DFT results

formula & symmetry & method & result \\
\hline
Rb3BaNi2F9 & P-3m1 & r²SCAN+U & volume per atom 17 Å³ per atom \\
Ta2Nb5 & C2/m & DFT-r2SCAN & bulk modulus B 183 GPa \\
In4GeS3 & Pmmn & r²SCAN+rVV10 & In–S nearest-neighbor distance 2.59 angstrom; In–Ge nearest-neighbor distance 2.66 angstrom \\
SnGaMgSc & Pmmm, #47 & DFT-r2SCAN & DOS(E$_F$) 0.40 per eV per atom \\
VO2F & Cc & r²SCAN shifted to the HSE06 gap & index of refraction for 589 nm light polarized perpendicular to the bc-plane 2.30; index of refraction along b at a wavelength of 589 nm 2.31; refractive index for 589 nm light polarised parallel to the c-axis 2.52 \\
IrCa$_2$H$_5$ & I4mm, #107 & r²SCAN + spin-orbit coupling & spin-splitting energy ΔE (VB) 35 meV; α (VB spin splitting) 0.48 eV Å; conduction band spin-splitting energy 0.00 meV; conduction-band spin-splitting coefficient α 0.13 eV Å \\
Au$_4$CaBa$_3$ & P4/mmm, #123 & DFT-r2SCAN & closest Au–Au contact distance 3.03 angstrom; Ca–Au nearest-neighbor distance 3.15 angstrom; Ba–Au nearest-neighbor distance 3.42 angstrom \\
InZn$_8$Ni$_4$ & I4/mmm, #139 & DFT-r2SCAN & electron occupation of the 5p subshell per indium atom 3.1; centre of gravity of the occupied In 5p states with respect to the Fermi energy -4.00 eV \\
spinel magnesium orthogermanate & - & r²SCAN + spin-orbit coupling & spin-splitting energy ΔE (VB) 0.00 meV; α (VB spin splitting) 0.00 eV Å; conduction band spin-splitting energy 0.00 meV; conduction-band spin-splitting coefficient α 0.00 eV Å \\
SnW3(PO4)6 & P1 & r²SCAN+U & average Bader volume of Sn 9.4 Å3; average Bader volume of W 10.1 Å3; average Bader volume of P 2.7 Å3; average Bader volume of O 16.2 Å3 \\
C$_{12}$H$_{11}$NO$_3$S$_2$ & P$\bar{1}$, #2 & r²SCAN+rVV10 & volume per atom 10 Å³ per atom \\
Mo$_2$ZnO$_7$ & P2$_1$, #4 & r²SCAN shifted to the HSE06 gap & refractive index at 589 nm at 3° to the c axis 1.87; index of refraction along b at a wavelength of 589 nm 1.93; refractive index at 589 nm nearly normal to the bc plane 1.96 \\